We ran DFT-r2SCAN on Sr3Ca3SnS8 (space group R-3m) (+3% uniaxial strain along [11-20]) (remark: without LO-TO splitting) and found that its highest optical phonon frequency at Γ is 272 cm⁻¹.
We ran GAM on LaCoH6 (space group R-3m) and found that its formation energy from the elements is -0.09 eV/atom.
When TiRh2Cu (space group P4/mmm) is calculated with DFT-PBEsol, the ⟨ρλ⟩ (orientational average) is 9.307 10⁻¹⁶ Ω m², the ρλ perpendicular to the c-axis is 7.915 10⁻¹⁶ Ω m², the c-axis resistivity–mean free path product is 14.36 10⁻¹⁶ Ω m², the Poisson's ratio ν_H in the Hill approximation is 0.313, the polycrystalline longitudinal elastic wave velocity v_l is 5.982 km/s and the transverse sound velocity v_t of the polycrystalline aggregate is 3.123 km/s.
When AlB3N4 (space group P-4m2) (+3.6% biaxial strain in the (001) plane, other dimensions held) is calculated with DFT-HSE06, the calculated minimum direct band gap is 4.622 eV.
When V4Ir6AlIn (space group I4/mmm) is calculated with AM05, the mean atomic volume is 13.9 Å3/atom.
We ran DFT-HSE06 on ZrTiNi2Ge2 (space group R3m) and found that its ω_max(Γ) of the simulation cell is 296.2 cm⁻¹.
When Ga2BiAsO8 (space group Cmmm) (on the lattice of Ga2BiSbO8) is calculated with DFT-r2SCAN (remark: doubtful: differences from other cells or methods may come from unequal k-meshes, smearings or other settings; without LO-TO splitting), the highest optical phonon frequency at Γ is 698 cm⁻¹.
We ran DFT-r2SCAN on Co3PtN (space group Pm-3m) and found that its magnetic moment per atom is 1.11 μB/atom.
We ran DFT-HSE06 on Sn4SSeTe2 (space group R-3m) and found that its calculated band gap is 0.00 eV.
We ran MACE-MPA-0 (machine-learned potential) on Ba3CaFeRuO9 (space group P3m1) and found that its ω_max(Γ) of the simulation cell is 694.5 cm⁻¹ and its mixing energy relative to Ba3CaRu2O9 and Ba3CaFe2O9 in the P-3m1 structure is -38.49 meV/atom.
When BaAuZn2Si (space group I4mm) is calculated with DFT-PBEsol, the average DOS within approximately ±0.2 eV of the Fermi level is 0.369 states/eV per atom, the Hill-averaged shear modulus G_H is 34.26 GPa, the polycrystalline Young's modulus (Hill) is 88.91 GPa, the single-crystal elastic constant C11 is 122.3 GPa, the single-crystal elastic constant C12 is 34.14 GPa and the single-crystal elastic constant C13 is 60.30 GPa.
We ran DFT (LDA) on TiPdPtIn (space group F-43m) and found that its mean atomic volume is 15.9 Å3/atom.